Computed values

Ru2FeSn (space group Fm-3m), (110) surface, 8.7 Å film by LDA => electronic DOS in a window of about ±0.2 eV centered on the Fermi energy 1.142 states/eV per atom, spin polarisation in the vicinity of the Fermi level 16.35 %, maximum local spin moment 2.799 μB
In₂AlP₃ (space group #164) by r²SCAN => electronic DOS in a window of about ±0.2 eV centered on the Fermi energy 0.445 states/eV per atom
copper monoxide (space group #131), (101) slab, 5.0 Å film by vdW-DF2 => electronic DOS in a window of about ±0.2 eV centered on the Fermi energy 0.628 states/eV per atom
calcium subnitride (space group #166), (112̄0) slab, 10.7 Å film by LDA => electronic DOS in a window of about ±0.2 eV centered on the Fermi energy 0.368 states/eV per atom
HfZrCN (space group R3m), (11-20) surface, 9.8 Å film by r²SCAN => electronic DOS in a window of about ±0.2 eV centered on the Fermi energy 0.360 states/eV per atom
Mg₂ZnPd (space group #225), (110) slab, 11.4 Å film by GGA-PBE => electronic DOS in a window of about ±0.2 eV centered on the Fermi energy 0.400 states/eV per atom
TaMoN₂ (space group #164), (101̄0) slab, 5.0 Å film by optB88-vdW (remark: doubtful) => electronic DOS in a window of about ±0.2 eV centered on the Fermi energy 0.375 states/eV per atom
platinum dibismuthide (space group #139), (100) slab, 5.1 Å film by GGA-PBE => electronic DOS in a window of about ±0.2 eV centered on the Fermi energy 0.554 states/eV per atom